DFT results

Compound	Case	Theory	Remark	Total energy relative to the wurtzite structure [meV per formula unit]
Ca/Ti co-doped rocksalt GaN with 12.5% Ca and 12.5% Ti on the cation sites	unstressed, disorder represented by a single Ga36Ca6Ti6N48 quasirandom cell	LDA	the same calculation in r2SCAN+rVV10 missed its lab check	473.4
layered hexagonal (held flat) GaN with Sb on 4.17% of the cation sites	stress-free, one quasi-random Ga46Sb2N48 cell	PBEsol	not checked against measurements	462.8
layered hexagonal (held flat) AlN with Sb on 16.7% of the cation sites	stress-free, one quasi-random Al40Sb8N48 cell	LDA	not checked against measurements	240.1
O-doped zinc-blende GaN with 6.25% anion substitution and compensating cation vacancies on 2.08% of cation sites	Ga47N45O3 supercell, cell shape and volume relaxed to zero stress	r2SCAN	not checked against measurements	16.5
NaCl-type Al0.67Sc0.33N with Hf on 6.25% of cation sites, compensated by 2.08% cation-site vacancies	unstressed, disorder represented by a single Al28Sc16Hf3N48 quasirandom cell	HSE06 on r2SCAN+rVV10 geometries	the same calculation in r2SCAN+rVV10 missed its lab check	64.6
Zn/Si co-doped rocksalt GaN with 12.5% Zn and 12.5% Si on the cation sites	unstressed, disorder represented by a single Ga36Zn6Si6N48 quasirandom cell	PBEsol	the same calculation in r2SCAN+rVV10 missed its lab check	777.8
Mg-Ta codoped zincblende GaN with 25% and 12.5% of the cations replaced, respectively	unstressed, disorder represented by a single Ga30Mg12Ta6N48 quasirandom cell	LDA	not checked against measurements	57.7
Ca-Zr codoped zincblende Al0.75Sc0.25N with 4.17% and 4.17% of the cations replaced, respectively	unstressed, disorder represented by a single Al32Sc12Zr2Ca2N48 quasirandom cell	r2SCAN+rVV10	not checked against measurements	126.5
rock salt Al0.67Sc0.33N with Ge on 18.8% of the cation sites and compensating vacancies on 6.25% of the cation sites	stress-free, one quasi-random Al20Sc16Ge9N48 cell	r2SCAN	the same calculation in r2SCAN+rVV10 missed its lab check	168.9
planar-constrained hexagonal h-AlN with 25% of the cations replaced by Mg and 25% by Zr	unstressed, disorder represented by a single Al24Mg12Zr12N48 quasirandom cell	r2SCAN+rVV10	not checked against measurements	43.0
zinc blende AlN with B on 25% of the cation sites	stress-free, one quasi-random Al36B12N48 cell	r2SCAN	not checked against measurements	65.3
layered hexagonal Ga0.75Sc0.25N doped with 16.7 cat% B, held flat	unstressed, disorder represented by a single Ga28Sc12B8N48 quasirandom cell	r2SCAN+rVV10	not checked against measurements	221.9
rs-Al0.75Sc0.25N with 2.08 cation% B	unstressed, disorder represented by a single Al35Sc12BN48 quasirandom cell	r2SCAN+rVV10	this method missed its lab check	165.9
Ca/V co-doped rocksalt AlN with 16.7% Ca and 8.33% V on the cation sites	unstressed, disorder represented by a single Al36Ca8V4N48 quasirandom cell	LDA	the same calculation in r2SCAN+rVV10 missed its lab check	178.9
sphalerite-type Al0.75Sc0.25N with In occupying 12.5% of the cation sublattice	unstressed, disorder represented by a single Al30Sc12In6N48 quasirandom cell	HSE06 on r2SCAN+rVV10 geometries	not checked against measurements	89.0
layered hexagonal (held flat) Al0.75Sc0.25N with Lu on 12.5% of the cation sites	stress-free, one quasi-random Al30Sc12Lu6N48 cell	PBEsol	not checked against measurements	60.0
Zn/Ta co-doped rocksalt GaN with 33.3% Zn and 16.7% Ta on the cation sites	unstressed, disorder represented by a single Ga24Zn16Ta8N48 quasirandom cell	PBEsol	the same calculation in r2SCAN+rVV10 missed its lab check	447.0
layered hexagonal Al0.67Sc0.33N kept flat, O substituting on 6.25% of the anion sites, with vacancies on 2.08% of the cation sites compensating	unstressed, disorder represented by a single Al31Sc16N45O3 quasirandom cell	HSE06 on r2SCAN+rVV10 geometries	not checked against measurements	87.1
layered hexagonal GaN doped with 33.3 cat% La, held flat	unstressed, disorder represented by a single Ga32La16N48 quasirandom cell	HSE06 on r2SCAN+rVV10 geometries	not checked against measurements	278.9
layered hexagonal ZnO doped with 25 cat% Cd, held flat	unstressed, disorder represented by a single Zn36Cd12O48 quasirandom cell	HSE06 on r2SCAN+rVV10 geometries	not checked against measurements	120.7
layered hexagonal (held flat) Al0.67Sc0.33N with P on 8.33% of the anion sites	unstressed, disorder represented by a single Al32Sc16P4N44 quasirandom cell	r2SCAN+rVV10	not checked against measurements	191.5
planar-constrained hexagonal h-GaN with 4.17% of the cations replaced by Zn and 4.17% by Zr	unstressed, disorder represented by a single Ga44Zn2Zr2N48 quasirandom cell	r2SCAN	not checked against measurements	432.9
planar-constrained hexagonal h-GaN with 8.33% of the cations replaced by Ca and 4.17% by Ta	unstressed, disorder represented by a single Ga42Ca4Ta2N48 quasirandom cell	HSE06 on r2SCAN+rVV10 geometries	not checked against measurements	379.8
layered hexagonal GaN doped with 8.33 cat% In, held flat	unstressed, disorder represented by a single Ga44In4N48 quasirandom cell	PBEsol	not checked against measurements	452.6
sphalerite-type AlN with Lu occupying 4.17% of the cation sublattice	unstressed, disorder represented by a single Al46Lu2N48 quasirandom cell	PBEsol	not checked against measurements	50.1
zinc blende AlN with Dy on 33.3% of the cation sites	stress-free, one quasi-random Al32Dy16N48 cell	r2SCAN+rVV10	not checked against measurements	91.7
rs-Al0.67Sc0.33N with 2.08 cation% In	unstressed, disorder represented by a single Al31Sc16InN48 quasirandom cell	r2SCAN+rVV10	this method missed its lab check	114.5
NaCl-type Al0.75Sc0.25N with Ge on 18.8% of cation sites, compensated by 6.25% cation-site vacancies	unstressed, disorder represented by a single Al24Sc12Ge9N48 quasirandom cell	r2SCAN+rVV10	this method missed its lab check	195.2
sphalerite-type Al0.75Sc0.25N with Y occupying 16.7% of the cation sublattice	unstressed, disorder represented by a single Al28Sc12Y8N48 quasirandom cell	r2SCAN+rVV10	not checked against measurements	127.2
Zn/V co-doped rocksalt AlN with 8.33% Zn and 4.17% V on the cation sites	unstressed, disorder represented by a single Al42Zn4V2N48 quasirandom cell	r2SCAN	the same calculation in r2SCAN+rVV10 missed its lab check	390.5